Simulation summary

crystal	case	method	remark	segregation energy ΔE_seg from a bulk Mo substitutional site (negative if bound) [eV]
Cr at the Σ7 (321)[-111] symmetric tilt grain boundary in bcc Mo	substituting on the most open Mo site, one solute atom per 0.93 nm²	r2SCAN	this method missed its lab check	0.12